First-principles data

Q: What does r²SCAN+rVV10 give for an inhibitor layer of octylphosphonic acid (bound by OctPO3H2 + OH* → PC8H18O3* + H2O) on amorphous SiO2 with 4.1 OH/nm² (1.45 nm² cell, 0.7 molecules per nm²) (remark: one patch of a glass that a learned potential made; the slab has a lower form)?
A: The projected vdW area of the molecules per unit surface area, overlaps counted once is 0.42, the diameter of the largest pinhole in the layer is 6.7 Å and the average adsorbate height above the surface (to the top atom of each molecule) is 3.4 Å.

Q: What does r²SCAN+rVV10 give for an inhibitor layer of methoxytrimethylsilane (bound by SiMe3(OMe) → SiC4H11O* + ½ H2) on bare Mo(110) (1.54 nm² cell, 0.7 molecules per nm²)?
A: The projected vdW area of the molecules per unit surface area, overlaps counted once is 0.23, the diameter of the largest pinhole in the layer is 8.6 Å and the average adsorbate height above the surface (to the top atom of each molecule) is 5.9 Å.

Q: What does r²SCAN+rVV10 give for a full inhibitor layer of hexamethyldisilazane (bound by SiMe3(NHSiMe3) → Si2C6H18N* + ½ H2) on clean W(110) surface (1.48 nm² cell, 2.0 molecules per nm²) (remark: a molecule has in effect broken)?
A: The projected vdW area of the molecules per unit surface area, overlaps counted once is 0.97, the diameter of the largest pinhole in the layer is 0.6 Å and the average adsorbate height above the surface (to the top atom of each molecule) is 6.1 Å.

Q: What does r²SCAN+rVV10 give for an inhibitor layer of methanethiol (bound by MeSH → CH3S* + ½ H2) on bare TiN(100) (1.78 nm² cell, 0.6 molecules per nm²) (remark: its electronic state is in doubt)?
A: The projected vdW area of the molecules per unit surface area, overlaps counted once is 0.10, the diameter of the largest pinhole in the layer is 13.5 Å and the average adsorbate height above the surface (to the top atom of each molecule) is 3.7 Å.

Task: estimate the r²SCAN+rVV10 result for an inhibitor layer of 1-hexyne (bound by BuCCH + OH* → C6H9* + H2O) on amorphous HfO2 with 6.7 OH per nm² (1.19 nm² cell, 0.8 molecules per nm²) (remark: one patch of a glass that a learned potential made).
Answer: projected vdW area of the molecules per unit surface area, overlaps counted once 0.28, diameter of the largest pinhole in the layer 7.8 Å and average adsorbate height above the surface (to the top atom of each molecule) 3.4 Å

Q: What does r²SCAN+rVV10 give for an inhibitor layer of hexamethyldisilazane (bound by SiMe3(NHSiMe3) + H* → SiC3H9* + SiC3H11N) on amorphous Al2O3 with 7.2 OH per nm² (1.11 nm² cell, 0.9 molecules per nm²) (remark: one patch of a glass that a learned potential made; the slab has a lower form; this layer may not form)?
A: The projected vdW area of the molecules per unit surface area, overlaps counted once is 0.26, the diameter of the largest pinhole in the layer is 8.3 Å and the average adsorbate height above the surface (to the top atom of each molecule) is 3.9 Å.

Task: estimate the r²SCAN+rVV10 result for an inhibitor layer of iodoethane (bound by EtI → C2H5* + I*) on bare Cu(111) (1.48 nm² cell, 0.7 molecules per nm²).
Answer: projected vdW area of the molecules per unit surface area, overlaps counted once 0.21, diameter of the largest pinhole in the layer 9.0 Å and average adsorbate height above the surface (to the top atom of each molecule) 3.8 Å

Task: estimate the r²SCAN+rVV10 result for an inhibitor layer of butanethiol (bound by BuSH + OH* → C4H9S* + H2O) on amorphous Ta2O5 with 4.7 OH/nm² (1.27 nm² cell, 0.8 molecules per nm²) (remark: one patch of a glass that a learned potential made; the slab has a lower form).
Answer: projected vdW area of the molecules per unit surface area, overlaps counted once 0.28, diameter of the largest pinhole in the layer 7.4 Å and average adsorbate height above the surface (to the top atom of each molecule) 1.4 Å

Task: estimate the r²SCAN+rVV10 result for an inhibitor layer of N,N-dimethylaniline (bound by PhNMe2 → C8H10N* + ½ H2) on bare Ru(0001) (1.57 nm² cell, 0.6 molecules per nm²).
Answer: projected vdW area of the molecules per unit surface area, overlaps counted once 0.32, diameter of the largest pinhole in the layer 7.3 Å and average adsorbate height above the surface (to the top atom of each molecule) 4.1 Å

Task: estimate the r²SCAN+rVV10 result for an inhibitor layer of aniline (bound by aniline + OH* → C6H6N* + H2O) on wurtzite CoO(0001) with 5.7 bridging OH per nm² (a model of cobalt's native oxide) (1.40 nm² cell, 0.7 molecules per nm²).
Answer: projected vdW area of the molecules per unit surface area, overlaps counted once 0.26, diameter of the largest pinhole in the layer 7.6 Å and average adsorbate height above the surface (to the top atom of each molecule) 2.9 Å

Task: estimate the r²SCAN+rVV10 result for an inhibitor layer of (dimethylamino)trimethylsilane (bound by SiMe3(NMe2) + H* → SiC3H9* + C2H7N) on β-Si3N4(0001) with surface group densities of 6.0 nm⁻² (OH) and 6.0 nm⁻² (NH) (1.50 nm² cell, 0.7 molecules per nm²) (remark: the slab has a lower form).
Answer: projected vdW area of the molecules per unit surface area, overlaps counted once 0.22, diameter of the largest pinhole in the layer 9.1 Å and average adsorbate height above the surface (to the top atom of each molecule) 3.3 Å

Q: What does r²SCAN+rVV10 give for an inhibitor layer of butylphosphonic acid (bound by BuPO3H2 + OH* → PC4H10O3* + H2O) on amorphous TiO2 with 4.1 OH/nm² (1.46 nm² cell, 0.7 molecules per nm²) (remark: one patch of a glass that a learned potential made)?
A: The projected vdW area of the molecules per unit surface area, overlaps counted once is 0.28, the diameter of the largest pinhole in the layer is 7.9 Å and the average adsorbate height above the surface (to the top atom of each molecule) is 3.7 Å.